Calculated properties

At the revPBE level, NiCoB2 in P21/m (-1.5% uniaxial strain along [100]) shows a density of states within about 0.2 eV of the Fermi energy of 0.476 states/eV per atom.

At the DFT-PBE level, BeZnSeTe in P3m1 shows a reciprocal of the direction-averaged inverse hole effective mass of 0.296 m_0.